bare W(110) slab, bis(ethylcyclopentadienyl)ruthenium adsorbed on a full inhibitor layer of butanethiol (bound by BuSH → C4H9* + S* + ½ H2; 2.7 per nm²), less one molecule per cell,, cell footprint 1.48 nm²
functional: transition-state theory on r2SCAN+rVV10
remark: not checked against measurements; with estimated vibrations
Arrhenius activation energy of molecular desorption (250 °C): 1.81 eV
log10 of the prefactor of molecular desorption in s⁻¹ (250 °C): 18.7
log10 of the rate constant of molecular desorption in s⁻¹ (150 °C): -2.9
log10 of the rate constant of molecular desorption in s⁻¹ (250 °C): 1.3
log10 of the rate constant of molecular desorption in s⁻¹ (350 °C): 4.1

a-SiO₂ slab with 4.1 surface OH per nm², tetrakis(dimethylamido)titanium adsorbed, cell footprint 1.45 nm²
functional: transition-state theory on HSE06-D3(BJ)//r2SCAN+rVV10
remark: not checked against measurements; one patch of a glass that a learned potential made; the slab has a lower form
Arrhenius activation energy of molecular desorption (250 °C): 1.20 eV
log10 of the rate constant of molecular desorption in s⁻¹ (150 °C): 6.0
log10 of the rate constant of molecular desorption in s⁻¹ (250 °C): 8.8
log10 of the rate constant of molecular desorption in s⁻¹ (350 °C): 10.6
log10 of the rate constant of molecular desorption in s⁻¹ (450 °C): 11.9

amorphous Si3N4 with 4.3 NH2 and 4.3 NH per nm², MoCl5 adsorbed on a full inhibitor layer of 1,2,4-triazole (bound by triazole + NH2* → C2H2N3* + NH3; 3.4 per nm²), less one molecule per cell,, 1.16 nm² cell
functional: transition-state theory on optB88-vdW//r2SCAN+rVV10
remark: not checked against measurements; one patch of a glass that a learned potential made; the slab has a lower form; with estimated vibrations
Arrhenius activation energy of molecular desorption (400 °C): 1.64 eV
log10 of the rate constant of molecular desorption in s⁻¹ (250 °C): 2.4
log10 of the rate constant of molecular desorption in s⁻¹ (400 °C): 5.9
log10 of the rate constant of molecular desorption in s⁻¹ (550 °C): 8.1

bare Ru(0001) slab, HfI4 adsorbed, cell footprint 1.01 nm²
functional: transition-state theory on optB88-vdW//r2SCAN+rVV10
remark: not checked against measurements
Arrhenius activation energy of molecular desorption (250 °C): 4.57 eV
log10 of the rate constant of molecular desorption in s⁻¹ (150 °C): -36.9
log10 of the rate constant of molecular desorption in s⁻¹ (250 °C): -26.5
log10 of the rate constant of molecular desorption in s⁻¹ (350 °C): -19.4
log10 of the rate constant of molecular desorption in s⁻¹ (450 °C): -14.3